First-principles data

r2SCAN gives intermetallic Sr$_{3}$PtAg (Cmmm) a V/N of 35.6 Å^3/atom. r²SCAN+rVV10 gives Mg$_{2}$SBr$_{2}$ (R$\bar{3}$m) a V/N of 22.6 Å^3/atom. r2SCAN gives intermetallic Sc$_{2}$MgNi$_{3}$ (P4/mmm) a V/N of 15.0 Å^3/atom. r2SCAN predicts that Li$_{2}$ScReN$_{4}$ (lithium scandium rhenium nitride) (I2$_{1}$2$_{1}$2$_{1}$) has a V/N of 13.0 Å^3/atom. r2SCAN gives Nb2Mo8Mn (C2/m) a V/N of 15.8 Å^3/atom. r2SCAN gives Sr3Zn2Si3 (Cmcm) a V/N of 24.9 Å^3/atom. r²SCAN+rVV10 predicts that CaMg2SbAs (P3m1) has a V/N of 25.6 Å^3/atom. r²SCAN+rVV10 gives K(NH$_{3}$)$_{2}$Cl (C2/c) a V/N of 11.2 Å^3/atom. r2SCAN predicts that intermetallic Ta$_{3}$W$_{2}$Mo (P4/mmm) has a V/N of 16.7 Å^3/atom. r2SCAN gives Na$_{5}$Tl$_{2}$O$_{5}$ (sodium thallium oxide) (C2/m) a V/N of 14.6 Å^3/atom. r2SCAN predicts that SrAg2Al (Pnma) has a V/N of 23.0 Å^3/atom. r2SCAN predicts that intermetallic In$_{3}$Al (R$\bar{3}$m) has a V/N of 24.0 Å^3/atom. r2SCAN predicts that Li$_{2}$GaAlS$_{4}$ (lithium gallium aluminum sulfide) (I$\bar{4}$) has a V/N of 19.9 Å^3/atom. r2SCAN predicts that Zr$_{3}$Ir$_{2}$CuGa$_{2}$Al (Amm2) has a V/N of 16.9 Å^3/atom. r2SCAN predicts that In$_{2}$USnO$_{8}$ (indium uranium tin oxide) (Cmmm) has a V/N of 13.2 Å^3/atom. r²SCAN+rVV10 predicts that RaSnF4 (No. 129) has a V/N of 17.5 Å^3/atom.